Calculated properties

Calculations on fcc Pt (111) on a rhombohedral Ga2O3 (0001) substrate with r2SCAN+rVV10 with HSE06 band edges (remark: this method failed a lab check: a barrier's change between two metals on one substrate) yield an n-type Schottky barrier of 1.87 eV and a p-type Schottky barrier of 2.77 eV. Experimentally, Pt on Ga2O3 (β) has a Schottky barrier for electrons of 1.2 eV (single crystal, n-type, unintentionally doped).

With r2SCAN+rVV10 with HSE06 band edges, we obtain for orthorhombic Hf3AlN (001) on a hexagonal GaN (11-20) substrate (remark: this method failed a lab check: a barrier's change between two metals on one substrate) an n-type Schottky barrier of 0.596 eV and a p-type Schottky barrier of 2.60 eV.